Simulation summary

Q: What does DFT-PBEsol give for Ti substituting for Sc (next to 3 Ga, 1 Ni, 4 Ru and 6 Sc) in Sc4Ru2NiGa in R-3m (1 in 16)?
A: The N(E) within ~0.4 eV of EF is 0.550 states/eV per atom.